Simulation summary

RuPt4Cu2Al [P4/mmm], neutral Ru-on-Pt antisite, 32-atom cell, from the pure elements by SCAN+rVV10 (remark: doubtful: it includes the strain energy of another functional's geometry) => energy of formation 0.7 eV
Ti3Nb2 [I4/mmm, #139], (001) surface plane, 7.3-Å-thick slab by HSE (remark: doubtful: it includes the strain energy of another functional's geometry) => surface energy per unit area 1.8 J/m²
TlSe-type In0.5Ga0.5Te [I4/mcm, #140], (100) surface plane, 12.4-Å-thick slab by HSE => electron affinity 4.8 eV
ordered Ba0.5Ca0.5F [R-3m, #166] by r²SCAN => V/N 26 Å³/atom